We ran BEEF-vdW on Pt substituting for Pd (next to 4 Mg and 8 Pd) in MgCoPd6 in P4/mmm (1 in 24) and found that its density of states within about 0.4 eV of the Fermi level is 1.062 states/eV per atom, its spin polarisation near the Fermi level is -34.78 %, its net spin moment of the cell is 12.3 μB and its largest spin moment on one atom is 2.011 μB.
When the (110) surface of BaSrSi in F-43m (5.5 Å film) is calculated with r2SCAN+SOC, the electron affinity is 2.09 eV.
We ran LDA on Ni1 Pt1 V6 in Pm-3 and found that its density of states within about 0.4 eV of the Fermi level is 1.301 states/eV per atom.
When V<sub>Mg</sub><sup>×</sup> (site 2 of 2) in As3 Ca2 Mg5 N2 in I4/mmm (relative to the pure elements, supercell of 24 atoms) is calculated with SG4 (remark: doubtful: it includes the strain energy of another functional's geometry), the formation energy is 4.22 eV.
When CaAgAuGeS2Se2 in C2 is calculated with PET-MAD-S 1.6 (machine-learned potential) (remark: doubtful: the cell and its end members may not have kept one structure), the energy of mixing from CaAu2GeS2Se2 and CaAg2GeS2Se2 in the C2 structure is 6.541 meV/atom.
We ran GGA-PBEsol on Ni5 Ru1 in Pmmn and found that its volume is 10.9 Å³ per atom.
We ran r2SCAN+rVV10 on a (100) slab of Fe2 Ni1 Pt1 in I4/mmm (7.3 Å thick film) and found that its net magnetic moment is 1.85 μB per atom.
When Mn1 Zn4 Zr1 in F-43m is calculated with LDA, the volume is 13.7 Å³ per atom.